Computed values

Cu₇In₃ (C2), under uniaxial strain of +2% in the [010] direction, other dimensions fixed
functional: DFT (PBE)
avg. NN distance rNN: 2.654 Å
minimum first-shell distance around In: 2.676 Å
longest In bond length in the first coordination shell: 3.002 Å

LaRu₃Si₂ (P6/mmm), external pressure of 12 GPa
functional: DFT (PBE)
volumetric strain: -5.941 %